According to LAK on r2SCAN geometries, the 24 Zn atoms in amorphous InGaZnO4 (defect-free, quenched sample 6) (remark: such values missed their lab check; a learned potential made the glass) has an all-site mean magnitude of C_Q (eQV_zz/h) for ⁶⁷Zn of 21.7 MHz, a mean abs(C_Q) of ⁶⁷Zn (14 sites, Zn–O CN = 4) of 23.6 MHz and a mean abs(C_Q) of ⁶⁷Zn (10 sites, Zn–O CN = 5) of 19.1 MHz.